GeSnO4 (F-43m) / DFT-PBE (remark: doubtful) / reciprocal of the direction-averaged inverse hole effective mass 2.658 mₑ
B2NP (C2/m) / PBE+D3(BJ) / min. optical phonon freq. at Γ (imag. as negative) 46.91 cm⁻¹